Calculated properties

formula; symmetry; case; theory; remark; mean nearest-neighbor separation [Å]; slab thickness between the outermost nuclei [Å]; shortest interatomic distance [Å]
Sc2Nb2AuAg; Cm; (010) surface, 9.1 Å film; DFT (PBE); -; 2.766; 7.635; 2.518
monoclinic W3Ge2Si4(100); C2/m, no. 12; film 17.9 angstroms in thickness; DFT (PBEsol); -; 2.536; 17.34; 2.344
In3Al2GaN6; Cm; (010) surface, 10.0 Å film; DFT (PBEsol); -; 1.926; 8.718; 1.811
orthorhombic FeNi3B4(010); Amm2, no. 38; film 5.7 angstroms in thickness; DFT (PBEsol); -; 1.889; 4.597; 1.663
epsilon-FeSi-type NiSi(001); -; film 9.0 angstroms in thickness; DFT (PBE); -; 2.332; 7.722; 2.279
FeB-type HfSi(001); Pnma, no. 62; film 10.3 angstroms in thickness; DFT (LDA); -; 2.526; 9.374; 2.393
TiWNi4; C2/m; (100) surface, 11.6 Å film; DFT (PBEsol); -; 2.504; 10.22; 2.490
trigonal FePtNi(11-20); P3m1, no. 156; film 4.0 angstroms in thickness; DFT (PBEsol); -; 2.411; 2.653; 2.267
cubic VIr3(111); Pm-3m, no. 221; film 6.6 angstroms in thickness; DFT (PBEsol); -; 2.607; 4.247; 2.606
6R-CaSi2(11-20); R-3m, no. 166; film 5.8 angstroms in thickness; DFT (PBE); -; 2.569; 4.311; 2.350
c-BN(110); -; film 12.8 angstroms in thickness; DFT (PBE); -; 1.537; 11.53; 1.459
β-FeP4(001); -; film 19.2 angstroms in thickness; DFT (PBEsol); doubtful; 2.181; 17.36; 2.076